| compound | symmetry | system | method | remark | result |
|---|---|---|---|---|---|
| amorphous indium gallium zinc oxide with an atomic ratio of In:Ga:Zn = 1:4:1 | - | O atom (bonded to 3 Ga; 3.87 Å from the defect) at interstitial H (charge -1; as a hydroxyl; nearest metals Ga at 2.4 Å, Ga at 2.7 Å, In at 2.8 Å, In at 3.0 Å and Ga at 3.1 Å) | r2SCAN | not checked against measurements; a learned potential made the glass; metals trap two of the electrons, and in HSE06 such forms are almost never as stable as charge +1; without the cell's charged background, about 0.2 eV higher per unit of positive charge; with the core hole its sign may differ | initial-state O 1s binding-energy shift (relative to its element's mean in the defect-free film) -0.54 eV; initial-state O 1s binding-energy shift (relative to the same atom without the defect) 0.11 eV |
| single tantalum adatom at the B-type step edge, with its triangular microfacet, on platinum (111) | - | - | transition-state theory on r2SCAN+rVV10 with PBEsol's prefactor | this method missed its lab check on barriers; the adatom is metastable, as it's lower once it enters or rearranges the surface; the slab's magnetism may be an artefact | rate per path of hopping on the terrace (25 °C) 4.4e+09 s⁻¹; rate per path of hopping on the terrace (100 °C) 1.6e+10 s⁻¹; rate per path of hopping on the terrace (250 °C) 7.5e+10 s⁻¹ |
| reaction Hf(CpH)* → Hf* + CpH* on Hf/N-terminated HfN(100) | - | - | optB88-vdW//rev-vdW-DF2 | this method puts whole depositions too far uphill | reaction energy (each species adsorbed separately) 0.87 eV |
| monoclinic HfO$_{2}$ | - | vacancy–W complex (VO–WHf), on the O site with 4 Hf neighbours at a mean 2.20 Å, net spin 2 μB at charge 0 and 3 μB at charge -1, in a metastable form at charge -1 | HSE06 | the host also self-traps holes; such values missed their lab check | emission width at 0 K (hole capture at charge -1) 0.46 eV |
| HF on O-precovered Ru(0001) (13.8 O/nm²) | - | 1.02 nm² cell | RPBE//rev-vdW-DF2 | the same calculation in rev-vdW-DF2 missed its lab check on clean surfaces | adsorption energy (negative if bound) -0.01 eV; change in adsorption energy from the clean surface (positive if weaker) -0.05 eV |
| bare AlN(10-10) | - | ordered monolayer of the thiol C12H10S (R-SH → RS* + H*, R = biphenyl-4-yl, H* on a surface anion), 4.32 molecules per nm², 2 per cell | optB88-vdW on rev-vdW-DF2 geometries | not checked against measurements | reaction energy per molecule (from the uncoated surface and the gas, negative if favourable) -3.91 eV |
| non-crystalline InGaZnO$_{4}$ formed by cooling at 3 kelvin per picosecond | - | O atom (neighbours Ga at 1.88 Å (which has 4 O), Ga at 2.00 Å (5 O), In at 2.18 Å (5 O), In at 2.28 Å (5 O); 2.24 Å from the defect) at an O vacancy (charge 0; the missing O was bonded to 3 In; nearest metals In at 1.7 Å, In at 2.1 Å, In at 2.4 Å, Ga at 2.9 Å and Ga at 3.5 Å) | r2SCAN with half a core hole | such values missed their lab check; a learned potential made the glass | shift of the onset of the O K-edge absorption (relative to the same atom without the defect) -0.84 eV; shift of the centroid of the O K-edge absorption (relative to the same atom without the defect) -0.50 eV |
| F adatom on freestanding 1L-MoS$_{2}$ (2H, biaxial strain ε = +4%) | - | - | HSE06 | a carrier spreads over the cell; such sites, shapes and spins missed their lab check | net spin moment (charge 0) 1 μB; distance from the F atom to its nearest neighbour, S (charge 0) 1.59 Å; height of the F atom above the sheet's outer atomic plane (charge 0) 1.35 Å; Bader charge of the F atom (charge 0) -0.68 e |
| reaction Ir(EtCp)(cod)* + O* → Ir(cyclo[CCH2CH2CHCHCH2CH2CH])(EtCp)* + OH* on Ir(211) precovered with 7.7 O per nm² | - | 1.82 nm² cell, cod: 1,5-cyclooctadiene | RPBE//rev-vdW-DF2 | the clean surface was searched harder than the layer; it binds differently on the clean surface; the clean surface's cell may differ in width | energy of the transition state less that on the clean surface, both relative to the gas 2.11 eV |
| a regular Si-O bond near the interface of amorphous SiO2 on β-Ga2O3(-201) | - | 1.7 Å into the amorphous SiO2 from interface 1, total charge 0, reaction: Si-O + H2O → Si-OH + H-O | HISS + transition-state theory with a kT/h prefactor | one path at one site in one model; the bonds that change differ from those named; not checked against measurements | log10 of the zero-point-corrected reverse rate per second (at 125 °C) -2.3; log10 of the zero-point-corrected reverse rate per second (at 400 °C) 4.1 |
| non-crystalline As$_{2}$Se$_{3}$ | - | reaction As-As + HF → As-F + H-As of one molecule with one As-As bond, at one 2.52 Å bond picked as typical, with the attacked As bonded to 2 Se and 1 As, and the leaving As to 2 Se and 1 As at angles of 93° and 106° to the bond | r2SCAN on r2SCAN+rVV10 geometries | barely checked against measurements; a learned potential made the glass; probably about 0.2 eV too low, to judge by coupled cluster on molecules; the highest of 3 saddles; a higher saddle may lie on the way | transition-state energy (relative to the free gas and the empty glass) 1.52 eV; activation barrier (from the molecule's lowest state beside the bond) 1.49 eV |
| h-BN | - | antisite B on the N sublattice (BN), at the measured lattice, charge -1, spin 1/2, about C3v symmetry, nucleus: B with 3 N at 1.46 Å, 2.93 Å from the atom with the most spin, mean of 3 alike | r2SCAN on HSE06 geometries | - | quadrupole coupling eQVzz/h of ¹¹B 3.74 MHz; net spin on the atom (in its Voronoi cell) 0.014 electrons |
| diamond cubic Si | Fd-3m | Bi on Si's site next to Te on Si's site, charge +1, atom: Bi with 3 Si at 2.63 Å and 1 Te at 3.23 Å, part of the defect | HSE06 ΔSCF on r2SCAN geometries | such values missed their lab check, which had only other elements; one k-point can split like atoms by about 0.3 eV; the frozen core may make Bi's shifts too large | core-level Bi 4f binding-energy shift (relative to Bi on Si's site at charge +1) -0.75 eV |
| RuAl | Pm-3m | interstitial I, most stable site, I takes a site of Al and pushes that atom out, I next to 8 Ru and 5 Al, host Al displaced off the lattice sites, I taken from I2 gas | r2SCAN | not checked against measurements; the lowest interstitial has a host atom off its site, which may take a high barrier to reach; the small cell strains the interstitial, raising its energy | solution energy (without zero-point energy) 8.34 eV; solution energy (with zero-point energy) 8.37 eV |
| amorphous In-Zn-O with In:Zn = 1:5 | - | O atom (bonded to 4 Zn at 1.96 to 2.08 Å) (the lower in coupling of 2 such), defect-free, quenched sample 5 | r2SCAN with semicore states | such values missed their lab check; a learned potential made the glass | quadrupole coupling C_Q of ¹⁷O -3.44 MHz |
| rutile GeO$_{2}$ | P4$_{2}$/mnm | Cr incorporated on the Ge sublattice (CrGe), charge 0, spin 1, about D2h symmetry, nucleus: Ge with 6 O at 1.86 to 1.91 Å, 2.87 Å from the atom with the most spin, mean of 2 alike | PBEsol on HSE06 geometries | the isotropic part lacks core polarization | isotropic ⁷³Ge hyperfine coupling a -15.9 MHz; axial ⁷³Ge hyperfine coupling b (A∥ = a + 2b) -0.32 MHz |
| ordered In$_{0.5}$Al$_{0.5}$P | P$\bar{4}$m2 | Ir incorporated on the Al sublattice (IrAl) | r2SCAN with HSE06 band edges | a lower state may be missing | zero phonon line (hole capture at charge -1) 1.32 eV; relaxation energy (hole capture at charge -1) 0.17 eV; mean phonon energy (hole capture at charge -1) 36 meV; lower bound on the Huang Rhys factor (hole capture at charge -1) 4.7; classical barrier to nonradiative capture (hole capture at charge -1) 1.94 eV; emission width at 300 K (hole capture at charge -1) 0.24 eV |
| gas-phase dissociative electron attachment e⁻ + Hf(SiCl3)(NMe2)3 → Hf(NMe2)3⁻ + SiCl3 | - | - | PBE0-D3(BJ)//ωB97X-D3(BJ) | not checked against measurements | thermochemical threshold energy at 0 K 3.39 eV |
| C | Fd-3m | vacancy of C next to interstitial H, net spin 0 μB at charge +1 and 1 μB at charge 0 | DD-r2SCAN | may be a broken-symmetry spin state; such values missed their lab check | emission width at 0 K (electron capture at charge +1) 0.30 eV; emission width at 0 K (hole capture at charge 0) 0.24 eV |
| O diffusion along the Σ3 (111)[1-10] symmetric tilt grain boundary in bcc Mo | - | - | RPBE | the same calculation in r2SCAN missed its lab check | activation energy including any defect formation (along [1-10]) 1.45 eV; activation energy including any defect formation (along [11-2]) 1.45 eV |
| H$_{3}$PO$_{4}$-induced Si–C bond rupture in Si(OH)F$_{2}$-CH$_{2}$SiH$_{3}$ (a molecular model of SiC or SiCO) in aqueous media | - | 3 further explicit waters, etchant at 1 mol/L, associative path | ωB97M-V/SMD//B3LYP-D4 | this method missed its lab check; the change with temperature is unreliable | Gibbs energy barrier at 80 °C (largest rise from the reactants or any minimum reached first) 176.5 kJ/mol; log10 of the Eyring rate per bond in s⁻¹ (80 °C, 1 mol/L of etchant) -13.2; Gibbs energy barrier at 160 °C (largest rise from the reactants or any minimum reached first) 194.5 kJ/mol; log10 of the Eyring rate per bond in s⁻¹ (160 °C, 1 mol/L of etchant) -10.5 |
| amorphous indium gallium zinc oxide with an atomic ratio of In:Ga:Zn = 3:2:1 | - | defect-free, quenched sample 6 | LAK ΔSCF on r2SCAN geometries | such values missed their lab check; a learned potential made the glass | change in the mean binding-energy difference O 1s less In 3d (relative to crystalline In2O3) 0.08 eV; change in the mean binding-energy difference O 1s less Ga 2p (relative to crystalline β-Ga2O3) -0.39 eV; change in the mean binding-energy difference O 1s less Zn 2p (relative to crystalline ZnO) -0.41 eV |
| clean Au(111) | - | ordered monolayer of the carboxylic acid C13H10O2 (R-COOH → RCOO* + ½ H2, R = biphenyl-4-yl), 3.92 molecules per nm², 2 per cell | rev-vdW-DF2 | this kind of calculation missed its lab check; such changes were mostly too negative; without the herringbone reconstruction | change in work function on coating -1.13 eV |
| hydrogenated amorphous SiC with 42 atomic percent hydrogen (simulated as Si$_{40}$C$_{44}$H$_{60}$) | - | reaction Si-CH3 + CH3OH → Si-OCH3 + CH4 of one molecule with one Si-CH3 bond, at one 1.88 Å bond picked as typical, with the attacked Si bonded to 4 C, and the leaving C to 3 H and 1 Si at angles of 106°, 108° and 120° to the bond, in the product | r2SCAN+rVV10 | the glass is a bond-switching model | Bader charge of the attacked Si 2.92 e; Bader charge of the molecule's O -1.40 e |